Within GGA-PBEsol, rock-salt magnesium selenide [#225] is found to have an average volume per atom of 20.2 Å³/atom.